Computed values

* CrCu3 in Fm-3m: HSE06 (remark: not the ground state) calculated energy gap 0.00 eV
* Mg2HfTiO6 in R3, +1.5% uniaxial strain along [0001]: r2SCAN-L E<sub>strained</sub> − E<sub>unstrained</sub> 1.654 meV/atom, applied uniaxial stress (σ > 0 for tension) 3.646 GPa
* Ge<sub>3</sub>Bi<sub>2</sub>S<sub>6</sub> in R3m: HISS density of states within about 0.4 eV of the Fermi energy 0.132 states/eV per atom
* Ge<sub>5</sub>Si in I-4m2, (001) in-plane biaxial strain of -0.8%: SOGGA atomic volume 21.8 Å³/atom